Computed values

Mo3Al (space group Pm-3n), K migration by the vacancy mechanism, on Mo's site, paired with a vacancy of Mo, rich limits set by the pure elements or spontaneous vacancies, ignoring other compounds by r²SCAN (remark: this method missed its lab check; diffusion in real samples may be far faster) -> activation energy of diffusion with equilibrium vacancies (Mo-rich) 5.44 eV, activation energy of diffusion with equilibrium vacancies (Al-rich) 5.10 eV
NNb (space group P-6m2, hexagonal), vacancy-mediated lithium diffusion, Nb-substitutional, in a pair with V_Nb, rich limits at Δμi = 0 or zero vacancy formation energy, whichever is reached first, without other compounds by r²SCAN (remark: this method missed its lab check; diffusion in real samples may be far faster) -> activation energy of diffusion with equilibrium vacancies (Nb-rich) 5.19 eV, activation energy of diffusion with equilibrium vacancies (N-rich) 2.53 eV
B2Ti (space group P6/mmm, hexagonal), vacancy-mediated lithium diffusion, Ti-substitutional, in a pair with V_Ti, rich limits at Δμi = 0 or zero vacancy formation energy, whichever is reached first, without other compounds by RPBE on r2SCAN geometries (remark: the same calculation in r2SCAN missed its lab check; may not be converged with the cell's size; diffusion in real samples may be far faster) -> activation energy of diffusion with equilibrium vacancies (Ti-rich) 10.06 eV, activation energy of diffusion with equilibrium vacancies (B-rich) 6.96 eV
Al3Ru2 (space group I4/mmm, tetragonal), vacancy-mediated iridium diffusion, Ru-substitutional, in a pair with V_Ru, rich limits at Δμi = 0 or zero vacancy formation energy, whichever is reached first, without other compounds by r²SCAN (remark: this method missed its lab check; diffusion in real samples may be far faster) -> activation energy of diffusion with equilibrium vacancies (Ru-rich) 6.10 eV, activation energy of diffusion with equilibrium vacancies (Al-rich) 4.18 eV
SiTi (space group Pnma, orthorhombic), vacancy-mediated iron diffusion, on the Ti site, paired with a V_Ti, axes b < c < a, rich limits from the pure elements or spontaneous vacancy formation, competing phases ignored by PBEsol on r2SCAN geometries (remark: the same calculation in r2SCAN missed its lab check; diffusion in real samples may be far faster) -> activation energy of diffusion with equilibrium vacancies (Ti-rich) 6.31 eV, activation energy of diffusion with equilibrium vacancies (Si-rich) 4.61 eV
Si2Zr (space group Cmcm, orthorhombic), vacancy-mediated antimony diffusion, replacing Si, paired with a vacancy on the Si sublattice, axis lengths c < a < b, element-rich limits from the pure elements or spontaneous vacancy formation, ignoring other compounds by r²SCAN (remark: this method missed its lab check; diffusion in real samples may be far faster) -> activation energy of diffusion with equilibrium vacancies (Zr-rich) 0.84 eV, activation energy of diffusion with equilibrium vacancies (Si-rich) 1.63 eV
Au (space group Fm-3m), Li migration by the vacancy mechanism, on Au's site, paired with a vacancy of Au by RPBE on r2SCAN geometries (remark: the same calculation in r2SCAN missed its lab check on differences between solutes) -> activation energy of diffusion with equilibrium vacancies 0.80 eV, activation energy of diffusion at a fixed vacancy concentration 0.52 eV
RuTi (space group Pm-3m, cubic), vacancy-mediated scandium diffusion, Ti-substitutional, in a pair with V_Ti, rich limits at Δμi = 0 or zero vacancy formation energy, whichever is reached first, without other compounds by RPBE on r2SCAN geometries (remark: the same calculation in r2SCAN missed its lab check; an upper bound; diffusion in real samples may be far faster) -> activation energy of diffusion with equilibrium vacancies (Ru-rich) 4.37 eV, activation energy of diffusion with equilibrium vacancies (Ti-rich) 5.85 eV
MoC (space group P-6m2), Y migration by the vacancy mechanism, on Mo's site, paired with a vacancy of Mo, rich limits set by the pure elements or spontaneous vacancies, ignoring other compounds by PBEsol on r2SCAN geometries (remark: the same calculation in r2SCAN missed its lab check; diffusion in real samples may be far faster) -> activation energy of diffusion with equilibrium vacancies (Mo-rich) 8.71 eV, activation energy of diffusion with equilibrium vacancies (C-rich) 8.26 eV
CNTi2 (space group I4_1/amd, tetragonal), vacancy-mediated vanadium diffusion, alloy with ordered site occupancy, diffusing atom at a Ti lattice site, forming a pair with a missing Ti atom by optB86b-vdW on r2SCAN geometries (remark: the same calculation in r2SCAN missed its lab check; diffusion in real samples may be far faster) -> activation energy of diffusion with equilibrium vacancies (against bulk Ti) 9.93 eV
HfN (space group Fm-3m), Bi migration by the vacancy mechanism, on Hf's site, paired with a vacancy of Hf, rich limits set by the pure elements or spontaneous vacancies, ignoring other compounds by RPBE on r2SCAN geometries (remark: the same calculation in r2SCAN missed its lab check; diffusion in real samples may be far faster) -> activation energy of diffusion with equilibrium vacancies (Hf-rich) 4.62 eV, activation energy of diffusion with equilibrium vacancies (N-rich) 3.86 eV
CZr (space group Fm-3m, cubic), vacancy-mediated molybdenum diffusion, Zr-substitutional, in a pair with V_Zr, rich limits at Δμi = 0 or zero vacancy formation energy, whichever is reached first, without other compounds by PBEsol on r2SCAN geometries (remark: the same calculation in r2SCAN missed its lab check; a lower path may be missing; diffusion in real samples may be far faster) -> activation energy of diffusion with equilibrium vacancies (Zr-rich) 12.41 eV, activation energy of diffusion with equilibrium vacancies (C-rich) 11.44 eV
MoSi2 (space group I4/mmm, tetragonal), vacancy-mediated hafnium diffusion, Mo-substitutional, in a pair with V_Mo, rich limits at Δμi = 0 or zero vacancy formation energy, whichever is reached first, without other compounds by r²SCAN (remark: this method missed its lab check; may not be converged with the cell's size; an upper bound; diffusion in real samples may be far faster) -> activation energy of diffusion with equilibrium vacancies (Mo-rich) 10.07 eV, activation energy of diffusion with equilibrium vacancies (Si-rich) 8.66 eV
AlNTi2 (space group P6_3/mmc, hexagonal), vacancy-mediated iron diffusion, occupying the Al lattice site, associated with a missing Al atom by PBEsol on r2SCAN geometries (remark: the same calculation in r2SCAN missed its lab check; diffusion in real samples may be far faster) -> activation energy of diffusion with equilibrium vacancies (against bulk Al) 4.04 eV
IrSi (space group Pnma, orthorhombic), vacancy-mediated vanadium diffusion, Ir-site species + V_Ir pair, cell setting b < a < c, chemical-potential range cut off by elemental precipitation or spontaneous vacancies, stability against other compounds not imposed by RPBE on r2SCAN geometries (remark: the same calculation in r2SCAN missed its lab check; an upper bound; diffusion in real samples may be far faster) -> activation energy of diffusion with equilibrium vacancies (Ir-rich) 4.40 eV, activation energy of diffusion with equilibrium vacancies (Si-rich) 3.07 eV
NV (space group P-6m2, hexagonal), vacancy-mediated silicon diffusion, at a V lattice site with a paired V vacancy, rich limits bounded by the pure elements or by spontaneously forming vacancies, no competing compounds included by r²SCAN (remark: this method missed its lab check; a structure wasn't relaxed in its final electronic state; diffusion in real samples may be far faster) -> activation energy of diffusion with equilibrium vacancies (V-rich) 6.50 eV, activation energy of diffusion with equilibrium vacancies (N-rich) 3.79 eV